Task: estimate the rev-vdW-DF2 on r2SCAN+rVV10 geometries result for one Pb atom on a free-standing trigonal-prismatic (1H) MoTe2 monolayer lacking one Te atom in the upper face and the Te atom directly beneath it (remark: the same calculation in r2SCAN+rVV10 missed its lab check).
Answer: binding energy (at its deepest site, against the free atom, positive if bound) 3.10 eV, energy relative to the free atom (at the transition state for passing through) -1.87 eV, energy relative to an adatom on the pristine sheet (at its deepest site) -1.96 eV and energy relative to an adatom on the pristine sheet (at the transition state for passing through) -0.72 eV

Task: estimate the PBEsol on rescaled r2SCAN geometries result for the Ti-S complex formed by replacing two Ru atoms with one Ti and one S in ruthenium metal (Ru) (P6_3/mmc, no. 194) (96-site supercell, 2.60 Å apart, on lattice sites 2.71 Å apart, sharing 2 host neighbours) (remark: the same calculation in r2SCAN missed its lab check on indium's pairs in Cu and Ag).
Answer: binding energy (positive if they attract) 0.185 eV

Q: What does HSE06+rVV10 on r2SCAN+rVV10 geometries give for isolated Sr atom on free-standing monolayer 1H-MoS2 with one Nb-for-Mo substitution (remark: the same calculation in r2SCAN+rVV10 missed its lab check)?
A: The binding energy (at its deepest site, against the free atom, positive if bound) is 3.64 eV, the energy relative to the free atom (at the transition state for passing through) is 5.44 eV, the energy relative to an adatom on the pristine sheet (at its deepest site) is -2.06 eV and the energy relative to an adatom on the pristine sheet (at the transition state for passing through) is 7.02 eV.

Q: What does HSE06-D3(BJ) on r2SCAN+rVV10 geometries give for an individual S atom on a suspended single-layer h-BN membrane with an isolated boron monovacancy (remark: barely checked against measurements)?
A: The binding energy (at its deepest site, against the free atom, positive if bound) is 6.80 eV and the energy relative to an adatom on the pristine sheet (at its deepest site) is -6.02 eV.

Q: What does rev-vdW-DF2 on r2SCAN+rVV10 geometries give for Sc adatom on a free-standing 1T-HfS2 monolayer with a nearest-neighbour S divacancy across the layer, one vacancy in the top and one in the bottom face (remark: the same calculation in r2SCAN+rVV10 missed its lab check; a site away from the opening is lower)?
A: The binding energy (at its deepest site, against the free atom, positive if bound) is 4.60 eV and the energy relative to an adatom on the pristine sheet (at its deepest site) is -0.20 eV.

Q: What does PBEsol on rescaled r2SCAN geometries give for the substitutional-interstitial Ru-C pair (Ru on the Mo site) in molybdenum (Mo) (Im-3m, no. 229) (108-site supercell, 1.92 Å apart, sharing no host neighbours, C beside 5 Mo) (remark: not checked against measurements)?
A: The binding energy (positive if they attract) is 0.477 eV.

Q: What does RPBE on r2SCAN+rVV10 geometries give for isolated Mo atom on defective free-standing ML 1H-MoTe2 (one V_Te, upper Te sublayer) (remark: the same calculation in r2SCAN+rVV10 missed its lab check)?
A: The binding energy (at its deepest site, against the free atom, positive if bound) is 4.04 eV, the energy relative to the free atom (at the transition state for passing through) is -1.61 eV, the energy relative to an adatom on the pristine sheet (at its deepest site) is -3.46 eV and the energy relative to an adatom on the pristine sheet (at the transition state for passing through) is -1.03 eV.

Q: What does rev-vdW-DF2 on r2SCAN+rVV10 geometries give for one Si atom on free-standing graphene with a V6 pore formed by removing one hexagonal ring (remark: barely checked against measurements)?
A: The binding energy (at its deepest site, against the free atom, positive if bound) is 7.33 eV and the energy relative to an adatom on the pristine sheet (at its deepest site) is -6.64 eV.

Q: What does r²SCAN give for the substitutional Mn-Mn pair on Cu sites in copper (Cu) (Fm-3m, no. 225) (108-site supercell) (remark: this method missed its lab check on indium's pairs in Cu and Ag)?
A: The binding energy (of the most stable configuration found, positive if they attract) is 0.040 eV.

Task: estimate the RPBE on r2SCAN+rVV10 geometries result for one Cs atom on free-standing monolayer 1H-MoTe2 with one Mo vacancy (remark: the same calculation in r2SCAN+rVV10 missed its lab check).
Answer: binding energy (at its deepest site, against the free atom, positive if bound) 1.98 eV, energy relative to the free atom (at the transition state for passing through) 2.42 eV, energy relative to an adatom on the pristine sheet (at its deepest site) -1.03 eV and energy relative to an adatom on the pristine sheet (at the transition state for passing through) 3.37 eV

Task: estimate the r2SCAN+rVV10 result for Pb adatom on freestanding 1H-MoS2 (monolayer) with a triple S-column vacancy around one ring (remark: this method missed its lab check).
Answer: binding energy (at its deepest site, against the free atom, positive if bound) 4.46 eV, energy relative to the free atom (at the transition state for passing through) -1.73 eV, energy relative to bulk Pb (at its deepest site) -1.36 eV, energy relative to bulk Pb (at the transition state for passing through) 1.37 eV, energy relative to an adatom on the pristine sheet (at its deepest site) -3.35 eV and energy relative to an adatom on the pristine sheet (at the transition state for passing through) -0.61 eV

Q: What does RPBE on r2SCAN+rVV10 geometries give for one Na atom on free-standing single-layer 1H-MoS2 with 2 S vacancies at nearest separation across the two faces, at +4% (tensile) biaxial strain (remark: the same calculation in r2SCAN+rVV10 missed its lab check)?
A: The binding energy (at its deepest site, against the free atom, positive if bound) is 2.12 eV and the energy relative to an adatom on the pristine sheet (at its deepest site) is -0.64 eV.

Task: estimate the RPBE on r2SCAN+rVV10 geometries result for lone tungsten atom on a free-standing one-layer 1H-MoS2 membrane with a small pore of two neighbouring missing S columns (remark: the same calculation in r2SCAN+rVV10 missed its lab check; at its deepest site the atom has taken the place of one Mo, which it pushed off).
Answer: binding energy (at its deepest site, against the free atom, positive if bound) 5.79 eV and energy relative to an adatom on the pristine sheet (at its deepest site) -4.49 eV

Task: estimate the HSE06+rVV10 on r2SCAN+rVV10 geometries result for lone zirconium adatom on suspended monolayer 1H-MoSe2 with one Mo vacancy and its entire first Se coordination shell of six atoms also vacant (remark: the same calculation in r2SCAN+rVV10 missed its lab check; includes a lasting relaxation of the sheet; the empty opening is metastable).
Answer: binding energy (at its deepest site, against the free atom, positive if bound) 9.50 eV, energy relative to the free atom (at the transition state for passing through) -8.65 eV, energy relative to an adatom on the pristine sheet (at its deepest site) -6.92 eV and energy relative to an adatom on the pristine sheet (at the transition state for passing through) -6.07 eV

Task: estimate the r²SCAN result for the substitutional-interstitial Cl-O pair (Cl on the Rh site) in rhodium metal (Rh) (Fm-3m, no. 225) (108-site supercell) (remark: not checked against measurements; the interaction reaches far, so further shells and periodic images may matter).
Answer: binding energy (of the most stable configuration found, positive if they attract) 0.983 eV

Q: What does r²SCAN give for the Cl-O complex (substitutional Cl and off-center substitutional O on two Ni sites) in nickel monoaluminide (NiAl) (Pm-3m, no. 221) (CsCl type structure, 108-site supercell, 3.03 Å apart, on lattice sites 2.86 Å apart, sharing no host neighbours, O beside 4 Al and 1 Ni) (remark: not checked against measurements; may include binding to the vacancy beside O; the interaction reaches far, so further shells and periodic images may matter)?
A: The binding energy (positive if they attract) is 0.684 eV.

Q: What does rev-vdW-DF2 on r2SCAN+rVV10 geometries give for one Mg atom on free-standing monolayer 1T-SnS2 with two S vacancies, one in each face and as close as they can be (remark: the same calculation in r2SCAN+rVV10 missed its lab check; a lower state that displaces an atom of the sheet isn't counted)?
A: The binding energy (at its deepest site, against the free atom, positive if bound) is 2.12 eV and the energy relative to an adatom on the pristine sheet (at its deepest site) is 0.02 eV.

Task: estimate the rev-vdW-DF2 on r2SCAN+rVV10 geometries result for single Ca atom on freestanding monolayer 1H-MoSe2 with a V_Mo defect (remark: the same calculation in r2SCAN+rVV10 missed its lab check).
Answer: binding energy (at its deepest site, against the free atom, positive if bound) 5.67 eV, energy relative to the free atom (at the transition state for passing through) -3.51 eV, energy relative to an adatom on the pristine sheet (at its deepest site) -4.65 eV and energy relative to an adatom on the pristine sheet (at the transition state for passing through) -2.49 eV

Q: What does r2SCAN+rVV10 give for one N atom on free-standing graphene with a divacancy whose 4 rim atoms are replaced by O (remark: barely checked against measurements)?
A: The binding energy (at its deepest site, against the free atom, positive if bound) is 2.15 eV, the energy relative to ½ N2 (at its deepest site) is 2.63 eV and the energy relative to an adatom on the pristine sheet (at its deepest site) is -1.69 eV.

Q: What does r²SCAN give for the substitutional Ti-Ti pair on Al sites in ruthenium aluminide (RuAl) (Pm-3m, no. 221) (CsCl type structure, 108-site supercell, 4.24 Å apart, on lattice sites 4.22 Å apart, sharing 2 host neighbours) (remark: not checked against measurements)?
A: The binding energy (positive if they attract) is -0.033 eV.

Task: estimate the r2SCAN+rVV10 result for one C atom on free-standing graphene with a trivacancy (remark: barely checked against measurements).
Answer: binding energy (at its deepest site, against the free atom, positive if bound) 10.92 eV and energy relative to an adatom on the pristine sheet (at its deepest site) -9.92 eV

Q: What does rev-vdW-DF2 on r2SCAN+rVV10 geometries give for lone rhenium atom on a free-standing one-layer 1H-WSe2 membrane with a small pore of two neighbouring missing Se columns (remark: the same calculation in r2SCAN+rVV10 missed its lab check; at its deepest site the atom has taken the place of one W, which it pushed off)?
A: The binding energy (at its deepest site, against the free atom, positive if bound) is 5.93 eV and the energy relative to an adatom on the pristine sheet (at its deepest site) is -4.98 eV.

Task: estimate the HSE06+rVV10 on r2SCAN+rVV10 geometries result for lone strontium atom on a free-standing one-layer 1T-ZrS2 membrane with one missing S atom in the top face (remark: the same calculation in r2SCAN+rVV10 missed its lab check).
Answer: binding energy (at its deepest site, against the free atom, positive if bound) 3.48 eV, energy relative to the free atom (at the transition state for passing through) 0.08 eV, energy relative to an adatom on the pristine sheet (at its deepest site) 0.26 eV and energy relative to an adatom on the pristine sheet (at the transition state for passing through) 3.81 eV

Q: What does rev-vdW-DF2 on r2SCAN+rVV10 geometries give for isolated Y atom on defective free-standing ML 1H-MoTe2 (one V_Te, upper Te sublayer) (remark: the same calculation in r2SCAN+rVV10 missed its lab check)?
A: The binding energy (at its deepest site, against the free atom, positive if bound) is 5.61 eV and the energy relative to an adatom on the pristine sheet (at its deepest site) is -3.73 eV.

Q: What does r2SCAN+rVV10 give for one Zn atom on free-standing monolayer 1H-WSe2 with O in place of one Se of the upper face (remark: this method missed its lab check)?
A: The binding energy (at its deepest site, against the free atom, positive if bound) is 0.39 eV, the energy relative to the free atom (at the transition state for passing through) is 3.70 eV, the energy relative to bulk Zn (at its deepest site) is 1.30 eV, the energy relative to bulk Zn (at the transition state for passing through) is 5.39 eV, the energy relative to an adatom on the pristine sheet (at its deepest site) is -0.20 eV and the energy relative to an adatom on the pristine sheet (at the transition state for passing through) is 3.88 eV.

Q: What does RPBE on r2SCAN+rVV10 geometries give for one zirconium atom on an unsupported GaSe monolayer with one selenium vacancy on the upper side (remark: the same calculation in r2SCAN+rVV10 missed its lab check; a lower state that displaces an atom of the sheet isn't counted)?
A: The binding energy (at its deepest site, against the free atom, positive if bound) is 4.99 eV and the energy relative to an adatom on the pristine sheet (at its deepest site) is -0.24 eV.

Task: estimate the rev-vdW-DF2 on r2SCAN+rVV10 geometries result for one Nb atom on free-standing monolayer 1H-MoSe2 with one Se vacancy in the upper face (remark: the same calculation in r2SCAN+rVV10 missed its lab check).
Answer: binding energy (at its deepest site, against the free atom, positive if bound) 5.94 eV and energy relative to an adatom on the pristine sheet (at its deepest site) -3.48 eV

Task: estimate the rev-vdW-DF2 on r2SCAN+rVV10 geometries result for one N atom on free-standing monolayer 1H-MoS2 with two S vacancies, one in each face and as close as they can be (remark: barely checked against measurements).
Answer: binding energy (at its deepest site, against the free atom, positive if bound) 6.84 eV, energy relative to ½ N2 (at its deepest site) -1.73 eV and energy relative to an adatom on the pristine sheet (at its deepest site) -5.40 eV

Q: What does HSE06+rVV10 on r2SCAN+rVV10 geometries give for one Ta atom on a free-standing pristine SnS2 monolayer with the octahedral 1T structure (remark: the same calculation in r2SCAN+rVV10 missed its lab check; a lower state that displaces an atom of the sheet isn't counted)?
A: The binding energy (at its deepest site, against the free atom, positive if bound) is 6.99 eV.

Task: estimate the rev-vdW-DF2 on r2SCAN+rVV10 geometries result for one Ag atom on free-standing pristine monolayer 1H-WSe2, at 4% biaxial tension (remark: the same calculation in r2SCAN+rVV10 missed its lab check).
Answer: binding energy (at its deepest site, against the free atom, positive if bound) 0.61 eV and energy relative to the free atom (at the transition state for passing through) 1.93 eV

Task: estimate the RPBE on r2SCAN+rVV10 geometries result for lone zirconium atom on a free-standing one-layer 1T-ZrS2 membrane with one missing S atom in the top face (remark: the same calculation in r2SCAN+rVV10 missed its lab check).
Answer: binding energy (at its deepest site, against the free atom, positive if bound) 5.72 eV, energy relative to the free atom (at the transition state for passing through) -3.67 eV, energy relative to an adatom on the pristine sheet (at its deepest site) -0.46 eV and energy relative to an adatom on the pristine sheet (at the transition state for passing through) 1.59 eV

Q: What does HSE06+rVV10 on r2SCAN+rVV10 geometries give for single Pb atom on freestanding monolayer 1H-MoSe2 with a V_Mo defect (remark: the same calculation in r2SCAN+rVV10 missed its lab check)?
A: The binding energy (at its deepest site, against the free atom, positive if bound) is 4.58 eV, the energy relative to the free atom (at the transition state for passing through) is -2.98 eV, the energy relative to an adatom on the pristine sheet (at its deepest site) is -3.50 eV and the energy relative to an adatom on the pristine sheet (at the transition state for passing through) is -1.91 eV.